With PBE+D3(BJ), we obtain for a free-standing 2D crystal of arsenic triselenide (As2Se3) (P2_1/c, #14) (1 layer) an electron affinity χ of 3.79 eV.